DFT results

bare Mo(110) versus amorphous HfO2 with 6.7 OH per nm², initial uptake of tricarbonyl(cycloheptatriene)molybdenum with no inhibitor, precursor at 10 Pa; transition-state theory on rev-vdW-DF2//r²SCAN+rVV10 (no better than guessing on published processes) (remark: this method missed its lab check on sticking probabilities; first steps on ideal surfaces, not a film's selectivity; one patch of a glass that a learned potential made; this approach missed its lab check on selectivity; uptake on HfO2 may be too low; uptake on Mo(110) may be too high); decadic logarithm of the uptake rate ratio r(Mo(110))/r(HfO$_{2}$) at 150 °C: 15.7